{"formula": "RuCu2", "sg": "P-3m1", "xc": "DFT-HSE06", "remark": "doubtful: it includes the strain energy of another functional's geometry", "heat of formation [eV/atom]": 0.2}
{"formula": "monoclinic gallium tantalate", "sg": "C2/m", "xc": "DFT-PBEsol", "heat of formation [eV/atom]": -2.5}
{"formula": "tetragonal Hf2 Nb1 Sb1", "sg": "P4/mmm", "xc": "DFT-PBEsol", "heat of formation [eV/atom]": -0.4}
{"formula": "SnGa2GeP4", "sg": "Fmm2", "xc": "DFT-HSE06", "remark": "doubtful: it includes the strain energy of another functional's geometry", "heat of formation [eV/atom]": -0.1}
{"formula": "triclinic As1 Au4 K2 P1", "sg": "P1", "xc": "DFT-r2SCAN", "remark": "doubtful: it includes the strain energy of another functional's geometry", "heat of formation [eV/atom]": -0.4}
{"formula": "rhombohedral As1 Hg1 P1", "sg": "R3m", "xc": "DFT-HSE06", "remark": "doubtful: it relaxed to a cell whose proportions differ from the given one's by over 8%", "heat of formation [eV/atom]": 0.0}
{"formula": "tetragonal Co1 Ge2 Ta1", "sg": "P4/nmm", "xc": "vdW-DF2", "heat of formation [eV/atom]": 0.0}
{"formula": "tetragonal Ag1 O2 Rb5 S1", "sg": "P4/mmm", "xc": "r2SCAN-L", "heat of formation [eV/atom]": -1.1}
{"formula": "monoclinic Cu2 Ga4 La3", "sg": "C2/m", "xc": "DFT-HSE06", "heat of formation [eV/atom]": -0.6}
{"formula": "tetragonal Ga3 Ir1 Ni12", "sg": "P4/mmm", "xc": "MS-PBEl", "remark": "doubtful: it includes the strain energy of another functional's geometry", "heat of formation [eV/atom]": -0.2}
{"formula": "tetragonal O6 Pb1 Sn2 Ti1", "sg": "P4mm", "xc": "DFT-r2SCAN", "heat of formation [eV/atom]": -2.0}
{"formula": "orthorhombic Cu1 P1 Pt1 S2", "sg": "Cmc2₁", "xc": "r2SCAN-L", "heat of formation [eV/atom]": -0.5}